Formula & Space group & Functional & Long-wavelength limit of the optical refractive index n_∞ & Clamped-ion dielectric permittivity ε(∞) & Refractive index at 589 nm & Long-wavelength birefringence & Birefringence Δn at 589 nm & Direct optical absorption onset E_onset at 1 μm⁻¹ [eV] \\
\hline
Na3GeTe3 & P21/c, #14 & r²SCAN+rVV10 shifted to the HSE06 gap & 2.50 & 6.25 & 3.00 & 0.130 & 0.361 & 2.09 \\